optB86b-vdW run on V₅NbC₂N₄ (space group Amm2) (remark: doubtful: it includes the strain energy of another functional's geometry) finished: E_f = -0.84 eV atom⁻¹